surface reaction CH2CHCHO_ads → CH2CHCO_ads + H_ads on single-crystal Ru(0001); RPBE//rev-vdW-DF2 (remark: not checked against measurements); surface reaction energy ΔE, each adsorbate in its own cell: -0.29 eV
a-HfO2 (6.7 OH/nm²), reaction O-H* + Hf(NMe2)4 → O-Hf(NMe2)3* + HNMe2 (Hf(NMe2)4 = tetrakis(dimethylamido)hafnium) at a full inhibitor layer of benzenethiol (bound by PhSH + OH* → C6H5S* + H2O; 4.2 per nm²), less one molecule per cell,, A = 1.19 nm² per cell; optB88-vdW//r2SCAN+rVV10 (remark: not checked against measurements; a surface atom is drawn up, over an unknown barrier; one patch of a glass that a learned potential made); adsorbed-product state energy with respect to the isolated reactants: -0.89 eV